First-principles data

Within HSE, MoNa<sub>3</sub>Br<sub>7</sub> (Cm) is found to have a calculated band gap E<sub>g</sub> of 1.4 eV. GaCo<sub>2</sub>La<sub>5</sub> (I4/mcm) was studied in r²SCAN, where its 5d-projected electron count per La site in the occupied bands equals 2.3, its occupied La 5d band center relative to the Fermi level equals -1.51 eV, its 4f-projected electron count per La site in the occupied bands equals 0.2, its occupied La 4f band center relative to the Fermi level equals -1.00 eV, its 3d-projected electron count per Co site in the occupied bands equals 7.9 and its occupied Co 3d band center relative to the Fermi level equals -1.67 eV. Within r²SCAN, FeHf<sub>3</sub> (Immm) is found to have a volume of 19 Å3/atom. Within HSE, TiTe (I41md) is found to have a calculated band gap E<sub>g</sub> of 0.0 eV. SnScLa (P4/nmm) was studied in r²SCAN, where its ε′(633 nm) equals 9.2 and its dielectric loss factor ε″ at 633 nm wavelength equals 17. AuTi<sub>4</sub>C<sub>2</sub>S (P-6m2) was studied in r²SCAN, where its total spin magnetic moment with spin-orbit coupling equals 0.31 μB per formula unit. NpCdK<sub>2</sub>S<sub>4</sub> (P2/m) was studied in r2SCAN+rVV10 shifted to the HSE06 gap, where its 589 nm refractive index for polarization 30° off the c-axis equals 2.23, its n<sub>b</sub>(589 nm) equals 2.42 and its refractive index at 589 nm in a direction 11° from the a axis equals 2.47. Within r²SCAN, AlMgRbS<sub>3</sub> (Cmcm) is found to have a volume of 24 Å3/atom. Within r²SCAN, Sc<sub>4</sub>Sb<sub>3</sub> (I-43d) is found to have a closest Sc–Sb contact distance of 2.96 Å. Within r²SCAN, CuLa (Pm-3m) is found to have a 5d-projected electron count per La site in the occupied bands of 2.4, an occupied La 5d band center relative to the Fermi level of -1.88 eV, a 4f-projected electron count per La site in the occupied bands of 0.2, an occupied La 4f band center relative to the Fermi level of -1.43 eV, a 3d-projected electron count per Cu site in the occupied bands of 9.7 and an occupied Cu 3d band center relative to the Fermi level of -3.03 eV. Within r²SCAN, YScSe3 (Cmcm) is found to have a ∂E<sub>g</sub>/∂p of -33.2 meV/GPa, a calculated ∂E<sub>g</sub>/∂(ln V) of 2.48 eV, a calculated derivative of the smallest direct gap with respect to ln V of 1.51 eV and a bulk modulus (K) of 74.7 GPa. CsBaVS4 (Pnma) was studied in r²SCAN, where its bandgap (r2SCAN, SOC not included) equals 1.71 eV. C<sub>6</sub>H<sub>16</sub>Cu<sub>2</sub>N<sub>2</sub>O<sub>12</sub> (P-1) was studied in r2SCAN+rVV10, where its electron effective mass for density of states calculations equals 20 mₑ, its effective density of states in the conduction band at room temperature equals 2.2e+21 cm^-3, its energy separation to the next conduction band of the same spin equals 1.46 eV, its effective mass of holes equals 34 mₑ, its density-of-states mass m<sub>d</sub>* for holes equals 21 mₑ and its valence-band effective DOS at room temperature equals 2.3e+21 cm^-3. C32H24Br4N8O10Zn (P-1) was studied in r2SCAN+rVV10, where its elastic constant C<sub>45</sub> equals 2.1 GPa, its elastic constant C<sub>46</sub> equals -1.2 GPa and its elastic constant C<sub>56</sub> equals -3.0 GPa. orthorhombic Sr₂RhPdIn₄ (Amm2) was studied in r²SCAN, where its CIELAB lightness L* equals 75, its color coordinate a* equals 2, its CIELAB b* (+ yellow, − blue) equals 1 and its colour coordinate C* (CIELAB) equals 2. K<sub>2</sub>ClF<sub>6</sub>H (P-1) was studied in r2SCAN shifted to the HSE06 gap, where its refractive index at 589 nm in a direction 34° from the b axis equals 1.36, its refractive index at 589 nm in a direction 32° from the a axis equals 1.65 and its 589 nm refractive index for polarization 36° off the c-axis equals 1.66.